{"compound": "γ-TiH", "space_group": "P4₂/mmc", "method": "MACE-MPA-0 (machine-learned potential)", "remark": "without LO-TO splitting", "ω_max(Γ) [cm-1]": 1427}
{"compound": "cubic AgCuNiAl", "space_group": "F-43m", "method": "GGA-PBE", "remark": "without LO-TO splitting", "ω_max(Γ) [cm-1]": 260}
{"compound": "cubic PtPdSi", "space_group": "F-43m", "method": "PET-OMat-S (machine-learned potential)", "remark": "without LO-TO splitting", "ω_max(Γ) [cm-1]": 309}
{"compound": "Cd2AsBr", "space_group": "P3m1", "system": "-0.5% biaxial strain in the (0001) plane", "method": "GGA-PBE", "remark": "without LO-TO splitting", "ω_max(Γ) [cm-1]": 193}